Cu2Pd3Mg (space group P-3m1) by r²SCAN -> lattice parameter a 4.279 Å, c-axis length 5.248 Å, density 9.393 g/cc, avg. NN distance rNN 2.594 Å, average bond length from Mg to its 8 closest atoms 2.631 Å
CrVB2 (space group Amm2), 1:1 superlattice by LDA -> electronic DOS in a window of about ±0.4 eV centered on the Fermi energy 0.549 states/eV per atom
CoPdB2 (space group P21/c), 2 + 2 superlattice by AM05 -> electronic DOS in a window of about ±0.4 eV centered on the Fermi energy 0.468 states/eV per atom
Pt3Zn3Ta2 (space group Pmc2_1), 2:2 superlattice by PBEsol -> theoretical bandgap 0.00 eV
AuCdTi4 (space group Pmmn), 2:2 superlattice by HSE06 -> enthalpy of formation -0.19 eV/atom
Pt3CoRh2 (space group Cmmm) by SevenNet-l3i5 (machine-learned potential) -> shear modulus (VRH average) 84.63 GPa, isotropic Young's modulus in the Voigt–Reuss–Hill (VRH) scheme 228.4 GPa, highest Γ-point phonon frequency of the simulation cell 188.1 cm-1, νH 0.349, polycrystalline longitudinal sound velocity 4.750 km/s, transverse wave speed cT in a polycrystalline solid 2.287 km/s
Cu3AsS4 (space group P-43m) by PBEsol -> electronic DOS in a window of about ±0.4 eV centered on the Fermi energy 0.385 states/eV per atom
TiTa (space group P-6m2), 1:1 superlattice by LDA -> volume 16.8 A^3/atom